- HNEtMe adsorbed on α-cristobalite SiO2(101) with 2.4 OSiMe3 and 2.4 OH per nm², coverage 0.61 per nm², intact: r2SCAN+rVV10 (remark: distant slab atoms move, so it may depend on the cell's size; one of several forms of this termination) surface deformation energy 0.45 eV, deformation energy of the adsorbate 0.04 eV, ΔE_int of the deformed adsorbate and slab -1.21 eV, dispersion component of the adsorption energy from the nonlocal correlation functional -0.39 eV